Hf2Te (space group C2/m, #12) / DFT-r2SCAN / shortest Hf nearest-neighbour distance: 2.900 Å / maximum distance from Hf to its first-shell neighbors: 3.752 Å